Simulation summary

Task: estimate the DFT (PBEsol) result for cubic MgCdGa4O8 (#216).
Answer: volume 11.0 Å³ per atom

Task: estimate the HSE06 hybrid DFT result for rhombohedral AuInAg (#166).
Answer: volume 22.4 Å³ per atom

Task: estimate the HSE06 hybrid DFT result for trigonal Hf2Ti2CN3 (#164).
Answer: volume 10.7 Å³ per atom

Task: estimate the HSE06 hybrid DFT result for cubic Ba2RuBO6 (#225) (remark: not the ground state).
Answer: volume 11.2 Å³ per atom

Q: What does DFT (PBEsol) give for tetragonal VNi2Si2 (#127)?
A: The volume is 11.4 Å³ per atom.

Task: estimate the DFT (PBEsol) result for tetragonal ZrAuAg (#107).
Answer: volume 18.3 Å³ per atom

Task: estimate the SCAN+rVV10 result for monoclinic C3BrN (#11) (at p = 3 GPa).
Answer: volume 15.3 Å³ per atom

Q: What does HSE06 hybrid DFT give for orthorhombic NaLi2Zr3Rh3Sn3 (#44) (at p = 12 GPa)?
A: The volume is 15.7 Å³ per atom.